| crystal | symmetry | system | method | oxygen vacancy formation energy (oxygen-poor limit, EF at midgap) [eV] |
|---|---|---|---|---|
| As9 Cs5 Cu15 O40 Rb10 Sb1 | Cm, No. 8 | O-site vacancy (VO) | the study of a defect (r2SCAN, against HSE06's band edges) | -0.47 |
| Hf1 O4 Sn1 | Cmmm, No. 65 | O-site vacancy (VO) | the study of a defect (r2SCAN, against HSE06's band edges) | 1.19 |
| monoclinic YNbO4 | - | O-site vacancy (VO) | the study of a defect (r2SCAN, against HSE06's band edges) | -0.23 |
| O6 Sn2 Ti1 | Cmm2, No. 35 | O-site vacancy (VO) | the study of a defect (r2SCAN, against HSE06's band edges) | -0.68 |
| Ac2TiO5 | P21/c | O vacancy | the study of a defect (r2SCAN, against HSE06's band edges) | -1.40 |
| LaNbO4 | I41/a | O vacancy | the study of a defect (r2SCAN, against HSE06's band edges) | 0.45 |
| ordered Hf0.5Zr0.5O2 | Pc, No. 7 | O-site vacancy (VO) | the study of a defect (r2SCAN, against HSE06's band edges) | -0.78 |
| SrLaAlO4 | Cmcm | O vacancy | the study of a defect (r2SCAN, against HSE06's band edges) | -1.40 |